DFT results

- an isolated pair of neutral Be and Ca atoms, lowest electronic state found, relative to the separate atoms: scalar-relativistic r2SCAN (remark: not checked against measurements) interaction energy (0.7 Å apart) 100.4 eV, interaction energy (0.8 Å apart) 65.32 eV, interaction energy (0.9 Å apart) 42.15 eV, interaction energy (1 Å apart) 27.41 eV, interaction energy (1.1 Å apart) 18.25 eV, interaction energy (1.2 Å apart) 12.59 eV
- an isolated pair of neutral Al and Ar atoms, lowest electronic state found, relative to the separate atoms: scalar-relativistic CCSD(T) (remark: not checked against measurements; less sure, as one determinant describes the pair poorly) interaction energy (0.3 Å apart) 2109.2 eV
- an isolated pair of neutral S and Ru atoms, lowest electronic state found, relative to the separate atoms: scalar-relativistic r2SCAN (remark: not checked against measurements) interaction energy (2 Å apart) -4.331 eV
- pair of neutral N and Sn atoms in vacuum, lowest-lying state found, measured from the free-atom dissociation limit: scalar-relativistic CCSD(T) (remark: not checked against measurements) interaction energy (0.15 Å apart) 11432.8 eV, interaction energy (0.2 Å apart) 6657.6 eV, interaction energy (0.25 Å apart) 4132.4 eV, interaction energy (0.3 Å apart) 2707.5 eV, interaction energy (0.35 Å apart) 1869.8 eV, interaction energy (0.4 Å apart) 1347.6 eV
- pair of neutral H and C atoms in vacuum, lowest-lying state found, measured from the free-atom dissociation limit: scalar-relativistic PBE0 (remark: not checked against measurements) interaction energy (0.05 Å apart) 1333.9 eV, interaction energy (0.07 Å apart) 867.6 eV, interaction energy (0.1 Å apart) 535.6 eV, interaction energy (0.125 Å apart) 390.4 eV, interaction energy (0.15 Å apart) 298.5 eV, interaction energy (0.2 Å apart) 190.3 eV
- pair of neutral Ar and La atoms in vacuum, lowest-lying state found, measured from the free-atom dissociation limit: scalar-relativistic LDA (remark: not checked against measurements) interaction energy (2 Å apart) 4.240 eV, interaction energy (2.2 Å apart) 1.861 eV, interaction energy (2.4 Å apart) 0.701 eV, interaction energy (2.6 Å apart) 0.185 eV, interaction energy (2.8 Å apart) -0.003 eV, interaction energy (3 Å apart) -0.054 eV
- pair of neutral Be and Tc atoms in vacuum, lowest-lying state found, measured from the free-atom dissociation limit: scalar-relativistic LDA (remark: not checked against measurements) interaction energy (0.35 Å apart) 1023.9 eV, interaction energy (0.4 Å apart) 719.5 eV, interaction energy (0.45 Å apart) 517.4 eV, interaction energy (0.5 Å apart) 380.6 eV, interaction energy (0.6 Å apart) 218.0 eV, interaction energy (0.7 Å apart) 130.1 eV
- an isolated pair of neutral H and Mg atoms, lowest electronic state found, relative to the separate atoms: scalar-relativistic PBE0 (remark: not checked against measurements) interaction energy (0.25 Å apart) 199.6 eV, interaction energy (0.3 Å apart) 134.9 eV, interaction energy (0.35 Å apart) 95.95 eV, interaction energy (0.4 Å apart) 71.33 eV, interaction energy (0.45 Å apart) 55.05 eV, interaction energy (0.5 Å apart) 43.74 eV